First-principles data

| formula | symmetry | case | functional | remark | substitutional energy [eV] |
|---|---|---|---|---|---|
| body-centered tetragonal In | - | substitutional gallium impurity, 1-in-32 replacement | r²SCAN | - | 0.3 |
| WMoS2Te2 | P21/m | Sc substituting for Mo, 1 in 4 | LDA | doubtful: it includes the strain energy of another functional's geometry | -1.1 |